Calculations on the short-circuited TiB2(0001)/Pca2_1-HfO2(001)/TiB2(0001) heterostructure with each electrode terminated by its B plane (film thickness 8 cation planes, AlB2-type TiB2 electrodes strained to the film, sharp interfaces, single domain, cubic fluorite reference for P, plane index increasing in the direction of P) with r²SCAN+rVV10 (remark: not checked against measurements) yield a PDOS of cation plane 7 at the Fermi level of 0.0032 per eV per cation and a PDOS of cation plane 8 at the Fermi level of 0.073 per eV per cation. Calculations on a tetragonal PbTiO3(001) thin film (space group P4mm) with platinum (001) top and bottom electrodes shorted together (17 cation planes thick, ending in TiO2, fcc Pt strained to fit the film, abrupt single-domain model, with Zr in place of all the outermost cations at its top interface, polarized away from the top interface, planes counted from the interface that the polarization points away from) with r²SCAN+rVV10 (remark: not checked against measurements) yield a PDOS of cation plane 7 at the Fermi level of 1.4e-06 per eV per cation, a PDOS of cation plane 8 at the Fermi level of 1.2e-07 per eV per cation, a PDOS of cation plane 9 at the Fermi level of 1.9e-06 per eV per cation, a PDOS of cation plane 10 at the Fermi level of 6.4e-07 per eV per cation, a PDOS of cation plane 11 at the Fermi level of 3.5e-05 per eV per cation and a PDOS of cation plane 12 at the Fermi level of 1.2e-05 per eV per cation. Calculations on (001)-oriented polar orthorhombic Hf0.5Zr0.5O2 (space group Pca2_1) between short-circuited (110)-oriented molybdenum electrodes (8 cation planes thick, ordered alloy, bcc Mo strained to fit the film, abrupt single-domain model, polarization counted from cubic fluorite, with Ti in place of all the outermost cations at its top interface, polarized away from the top interface, planes counted from the interface that the polarization points away from) with r²SCAN+rVV10 (remark: not checked against measurements) yield a PDOS of cation plane 7 at the Fermi level of 0.0089 per eV per cation and a PDOS of cation plane 8 at the Fermi level of 0.17 per eV per cation.